reaction Rh(hfac)(CO)2* + H* → Rh(CO)2* + Hhfac* on Rh(100), Hhfac: hexafluoroacetylacetone (enol), hfac: hexafluoroacetylacetonate
functional: harmonic transition-state theory on rev-vdW-DF2
remark: this method missed its lab check on barriers
log10 of the forward rate coefficient in s⁻¹ per surface site at 200 °C, for unit coverages of the reactants: -1.7
log10 of the forward rate coefficient in s⁻¹ per surface site at 300 °C, for unit coverages of the reactants: 1.0
log10 of the forward rate coefficient in s⁻¹ per surface site at 400 °C, for unit coverages of the reactants: 3.0
log10 kb (s⁻¹ per site, unit coverages) at 300 °C: 2.7

adsorbed CH3OH → adsorbed CH2OH + adsorbed H on Ru(0001) bearing 1.9 adsorbed chd per nm², 1.59 nm² cell, chd: 1,3-cyclohexadiene
functional: harmonic transition-state theory on RPBE//rev-vdW-DF2
remark: the reactant is unbound in this method, so this means little
log10 kf(200 °C) in s⁻¹: 2.8
log10 kf(300 °C) in s⁻¹: 4.4
log10 kf(400 °C) in s⁻¹: 5.5

reaction Ir(EtCp)(cod)* → Ir(cyclo[CCH2CH2CHCHCH2CH2CH])(EtCp)* + H* on Ir(211) precovered with 5.5 H per nm², 1.82 nm² cell, cod: 1,5-cyclooctadiene
functional: harmonic transition-state theory on RPBE//rev-vdW-DF2
remark: an adsorbate's ring lies on the surface, and has nearly left its metal; the barrier may be far too high, as the path may not begin at the reactant's lowest pose; may be too fast, as any rise to the separated fragments isn't counted; the reactant is unbound in this method, so this means little
log10 kf(200 °C) in s⁻¹: 6.7
log10 kf(300 °C) in s⁻¹: 7.9
log10 kf(400 °C) in s⁻¹: 8.7

the reaction CH3CH2OH* → CH3CH2O* + H* on Mo(110) precovered with 3.6 PF3 per nm², 1.12 nm² cell
functional: harmonic transition-state theory on optB88-vdW//rev-vdW-DF2
remark: the same calculation in rev-vdW-DF2 missed its lab check on clean surfaces' barriers
log10 kf(200 °C) in s⁻¹: 11.0
log10 kf(300 °C) in s⁻¹: 11.4
log10 kf(400 °C) in s⁻¹: 11.7
log10 kb (s⁻¹ per site, unit coverages) at 300 °C: -0.9